First-principles data

formula & case & method & remark & result \\
\hline
orthorhombic Pca2_1 Hf0.5Zr0.5O2:Y (6.25% of cation sites) with compensating vacancies on 1.56% and additional uncompensated vacancies on 3.12% of the O sites & zero stress, single Hf15Zr15Y2O61 SQS, single domain, axis 1 ∥ long axis, axis 3 ∥ P (fluorite reference) & DFT (LDA) & not checked against measurements & piezoelectric constant d33 -4.8 pm/V; piezoelectric constant d31 0.9 pm/V; piezoelectric constant d32 -2.6 pm/V; piezoelectric constant d15 -1.1 pm/V; piezoelectric constant d24 8.5 pm/V; piezoelectric constant d33,f of a clamped film (along c) -5.41 pm/V \\
wurtzite ZnO doped with 41.7% Cd on the cation sites & 0 GPa, Zn28Cd20O48 quasirandom supercell, single configuration, one polar domain & DFT-HSE06 & the same calculation in r2SCAN+rVV10 missed its lab check & piezoelectric constant d33 16.2 pm/V; piezoelectric constant d31 -7.6 pm/V; piezoelectric constant d15 -14.2 pm/V; piezoelectric constant d33,f of a clamped film (along c) 7.49 pm/V \\
wurtzite GaN with 12.5% Ca and 12.5% Ti on the cation sublattice & 0 GPa, Ga36Ca6Ti6N48 quasirandom supercell, single configuration, one polar domain & DFT-HSE06 & the same calculation in r2SCAN+rVV10 missed its lab check & piezoelectric constant d33 5.7 pm/V; piezoelectric constant d31 -2.3 pm/V; piezoelectric constant d15 -3.0 pm/V; piezoelectric constant d33,f of a clamped film (along c) 3.92 pm/V \\
wurtzite GaN doped with 41.7% Y on the cation sites & 0 GPa, Ga28Y20N48 quasirandom supercell, single configuration, one polar domain & DFT (LDA) & the same calculation in r2SCAN+rVV10 missed its lab check & piezoelectric constant d33 27.1 pm/V; piezoelectric constant d31 -11.6 pm/V; piezoelectric constant d15 -6.8 pm/V; piezoelectric constant d33,f of a clamped film (along c) 11.65 pm/V \\
w-AlN with 6.25% O on the anion sublattice and 2.08% compensating vacancies on the cation sublattice & monodomain state, Al47N45O3 cell at its equilibrium lattice parameters & DFT-PBEsol & the same calculation in r2SCAN+rVV10 missed its lab check & piezoelectric constant d33 6.3 pm/V; piezoelectric constant d31 -2.7 pm/V; piezoelectric constant d15 -3.3 pm/V; piezoelectric constant d33,f of a clamped film (along c) 4.63 pm/V \\
wurtzite Al0.67Sc0.33N with La on 12.5% of the cation sites & stress-free, one quasi-random Al26Sc16La6N48 cell, single domain & DFT (LDA) & the same calculation in r2SCAN+rVV10 missed its lab check & piezoelectric constant d33 26.1 pm/V; piezoelectric constant d31 -10.6 pm/V; piezoelectric constant d15 -5.8 pm/V; piezoelectric constant d33,f of a clamped film (along c) 12.72 pm/V \\
ZrO2:(Ca,Nb) in the polar Pca2₁ phase, on 3.12% and 6.25% of cation sites respectively & zero stress, single Zr29Nb2CaO64 SQS, single domain, axis 1 ∥ long axis, axis 3 ∥ P (fluorite reference) & DFT-PBEsol & not checked against measurements & piezoelectric constant d33 -2.4 pm/V; piezoelectric constant d31 -3.0 pm/V; piezoelectric constant d32 -3.1 pm/V; piezoelectric constant d15 -3.1 pm/V; piezoelectric constant d24 10.6 pm/V; piezoelectric constant d33,f of a clamped film (along c) -4.33 pm/V \\
polar orthorhombic (Pca21) ZrO2 with uncompensated vacancies on 3.12% of the O sites & stress-free, Zr32O62 cell, single domain, axis 1 the long one and 3 along the polarization as counted from fluorite & DFT-HSE06 & not checked against measurements & piezoelectric constant d33 -3.0 pm/V; piezoelectric constant d31 -3.3 pm/V; piezoelectric constant d32 -2.4 pm/V; piezoelectric constant d15 -3.4 pm/V; piezoelectric constant d24 7.2 pm/V; piezoelectric constant d33,f of a clamped film (along c) -4.70 pm/V \\
polar Pca2₁ ZrO2 containing Cd on 9.38% of cation sites together with compensating O-site vacancies on 4.69% of O sites & zero stress, single Zr29Cd3O61 SQS, single domain, axis 1 ∥ long axis, axis 3 ∥ P (fluorite reference) & DFT-HSE06 & not checked against measurements; the polar phase is strongly distorted & piezoelectric constant d33 2.7 pm/V; piezoelectric constant d31 3.6 pm/V; piezoelectric constant d32 -4.0 pm/V; piezoelectric constant d15 6.6 pm/V; piezoelectric constant d24 11.5 pm/V; piezoelectric constant d33,f of a clamped film (along c) 2.14 pm/V \\
Si-doped, O-deficient polar orthorhombic Pca2_1 ZrO2 with Si on 6.25% of cation sites and uncompensated vacancies on 3.12% of O sites & zero stress, single Zr30Si2O62 SQS, single domain, axis 1 ∥ long axis, axis 3 ∥ P (fluorite reference) & DFT-PBEsol & not checked against measurements & piezoelectric constant d33 -2.4 pm/V; piezoelectric constant d31 -2.4 pm/V; piezoelectric constant d32 -1.7 pm/V; piezoelectric constant d15 -2.3 pm/V; piezoelectric constant d24 10.6 pm/V; piezoelectric constant d33,f of a clamped film (along c) -3.72 pm/V \\
wurtzite GaN with Zn on 12.5% of the cation sites and W on 4.17% of the cation sites & stress-free, one quasi-random Ga40Zn6W2N48 cell, single domain & DFT (LDA) & the same calculation in r2SCAN+rVV10 missed its lab check & piezoelectric constant d33 3.4 pm/V; piezoelectric constant d31 -1.7 pm/V; piezoelectric constant d15 -3.2 pm/V; piezoelectric constant d33,f of a clamped film (along c) 2.43 pm/V \\
wz-ZnO with 2.08% of the O sites vacant and no compensating defects & monodomain state, Zn48O47 cell at its equilibrium lattice parameters & DFT-HSE06 & not checked against measurements; may be wrong, to judge by measurements & piezoelectric constant d33 9.4 pm/V; piezoelectric constant d31 -4.6 pm/V; piezoelectric constant d15 -9.2 pm/V; piezoelectric constant d33,f of a clamped film (along c) 5.15 pm/V \\